Calculated properties

rev-vdW-DF2 run on CH3CH2CH2C adsorbed on Ru(10-15) finished: q_ads (Bader) = -0.52 e, ΔΦ upon adsorption (1 adsorbate per 1.35 nm²) = -0.45 eV, highest unscaled harmonic adsorbate frequency ω_max = 3008 cm-1